{"formula": "skutterudite Sn3Ir2Se3", "sg": "No. 148", "xc": "DFT (r2SCAN)", "electrons per atom (filled shells, Sn 5s)": 1.5, "band centre from the valence band top (filled shells, Sn 5s) [eV]": -7.43, "electrons per atom (filled shells, Sn 5p)": 2.2, "band centre from the valence band top (filled shells, Sn 5p) [eV]": -3.67, "electrons per atom (filled shells, Ir 5d)": 8.0, "band centre from the valence band top (filled shells, Ir 5d) [eV]": -2.90}
{"formula": "RuRh5Ga6", "sg": "Immm", "xc": "DFT (r2SCAN)", "interband ε2 (3 eV)": 13, "interband ε2 (5 eV)": 4.6}